{"formula": "YAg3OIBr3", "sg": "P4/nmm", "xc": "r²SCAN", "formation energy per atom [eV/atom]": -1.31}
{"formula": "NiRh3O6", "sg": "R3", "xc": "r²SCAN", "formation energy per atom [eV/atom]": -0.95}
{"formula": "Zn8TeSe7", "sg": "F-43m", "xc": "HSE", "formation energy per atom [eV/atom]": -0.83}
{"formula": "Ba9O8", "sg": "I4/mmm", "xc": "r²SCAN+rVV10", "formation energy per atom [eV/atom]": -2.63}